{"compound": "MnSn2Zr6", "space_group": "P-62m, #189", "method": "optPBE-vdW", "mean atomic volume [Å³ per atom]": 21.7}
{"compound": "LaSc2BiO6", "space_group": "Pmm2", "system": "neutral Sc vacancy, 30-atom cell", "method": "DFT-PBEsol", "total magnetic moment per cell [μB]": 1, "maximum local spin moment [μB]": 0.510}
{"compound": "CoMn2Zn", "system": "(110)-cut slab, about 8 Å thick, with Hg for the outermost Zn", "method": "DFT-HSE06", "magnetic moment [μB/atom]": 2.39}
{"compound": "Au2In3PtSc3", "space_group": "P31m, #157", "system": "Mg replacing In (Mg_In), 1 in 9", "method": "DFT-HSE06", "mean density of states in a window of roughly ±0.4 eV centred on EF [states/eV per atom]": 0.383}
{"compound": "CoS4Zr2", "space_group": "Cm, #8", "system": "(010) face, 3.6 Å film", "method": "HSE12s", "maximum local spin moment [μB]": 1.938}
{"compound": "BaRh2B2", "space_group": "I4/mmm", "system": "(101) surface, 3.7 Å film", "method": "rev-vdW-DF2", "workfunction [eV]": 4.20}
{"compound": "AgIn3Ir2Y3", "space_group": "P31m, #157", "system": "Zn replacing Ir (Zn_Ir), 1 in 6", "method": "DFT-r2SCAN", "lattice constant a [angstrom]": 7.743, "c [angstrom]": 3.796, "average distance from the impurity site to the 9 nearest atoms [angstrom]": 3.033, "relative change in volume per atom [%]": 0.675}
{"compound": "Cl6K3Y", "space_group": "R-3, #148", "system": "F replacing Cl (F_Cl), 1 in 18", "method": "DFT-HSE06", "substitution energy E_sub [eV]": -1.92}
{"compound": "Ta4Mo3", "space_group": "R3m", "system": "(11-20) surface, 11.3 Å film", "method": "BEEF-vdW", "mean density of states in a window of roughly ±0.2 eV centred on EF [states/eV per atom]": 0.858}
{"compound": "Ag2GaS4Sc", "space_group": "I-4, #82", "system": "neutral vacancy on the Sc sublattice (V_Sc), 32-atom cell, from the pure elements", "method": "optPBE-vdW", "remark": "doubtful: it includes the strain energy of another functional's geometry", "defect formation energy [eV]": 6.35}
{"compound": "Zn3SSe2", "space_group": "Cc", "system": "I substituting for S, 1 in 6", "method": "TM", "remark": "doubtful: it includes the strain energy of another functional's geometry", "substitution energy E_sub [eV]": 2.52}
{"compound": "Co4MgZr", "space_group": "F-43m, #216", "system": "neutral vacancy on the Co sublattice (V_Co), 24-atom cell, from the pure elements", "method": "MACE-MPA-0 (machine-learned potential)", "defect formation energy [eV]": 1.70}
{"compound": "CoNiSi2Ti2", "space_group": "Pmc21, #26", "system": "neutral Ni-on-Ti antisite (Ni_Ti) (next to 4 Co, 2 Ni and 5 Si), 24-atom cell", "method": "DFT-r2SCAN", "remark": "doubtful: the average over energy may be far from the value at the Fermi level itself, and can even change the other way", "mean density of states in a window of roughly ±0.4 eV centred on EF [states/eV per atom]": 0.716}
{"compound": "CaSb2Ti", "space_group": "R3m, #160", "system": "Lu replacing Ca (Lu_Ca), 1 in 7", "method": "vdW-DF2", "mean density of states in a window of roughly ±0.4 eV centred on EF [states/eV per atom]": 0.612}
{"compound": "CdO3Zn2", "space_group": "I4/mmm, #139", "system": "(110) face, 6.7 Å film", "method": "DFT-r2SCAN", "ionisation energy [eV]": 5.07}
{"compound": "Ba2ThS6", "space_group": "P42/nmc", "system": "(100) surface, 5.5 Å film", "method": "HISS", "conduction band minimum below the vacuum level [eV]": 2.03}
{"compound": "Al5Fe2Ti", "space_group": "I4/mmm, #139", "system": "Ge replacing Al (Ge_Al) (13-fold site), 1 in 20", "method": "MACE-MPA-0 (machine-learned potential)", "remark": "doubtful: it relaxed to a cell whose proportions differ from the given one's by over 8%", "substitution energy E_sub [eV]": 0.28}
{"compound": "beta-strontium hafnium sulfide", "system": "(100) face, 14.1 Å film", "method": "HISS+SOC", "remark": "doubtful: it includes the strain energy of another functional's geometry", "γ_surf [J/m²]": 0.66}
{"compound": "Mg4AlSn", "space_group": "P4/mmm", "method": "DFT-r2SCAN", "mean density of states in a window of roughly ±0.4 eV centred on EF [states/eV per atom]": 0.329}
{"compound": "KPbRb3SnZn2", "space_group": "Pm, #6", "method": "DFT-r2SCAN", "effective mass of electrons [m₀]": 0.54}
{"compound": "CF2Ho2", "space_group": "P-3m1, #164", "method": "DFT-r2SCAN", "maximum local spin moment [μB]": 3.876}
{"compound": "FeI4Rb2", "space_group": "P21, #4", "system": "Te replacing I (Te_I) (site 1 of 4), 1 in 16", "method": "DFT-PBEsol", "total magnetic moment per cell [μB]": 17, "maximum local spin moment [μB]": 3.404}
{"compound": "CdHg3Se2Te2", "space_group": "R3m, #160", "system": "(11-20) face, 11.2 Å film", "method": "DFT-r2SCAN", "γ_surf [J/m²]": 0.17}
{"compound": "Mo2Se4Te2W", "system": "S replacing Se (S_Se) (site 2 of 4) in a sheet, 1 in 12", "method": "DFT-PBEsol", "remark": "doubtful", "conduction band minimum below the vacuum level [eV]": 3.94}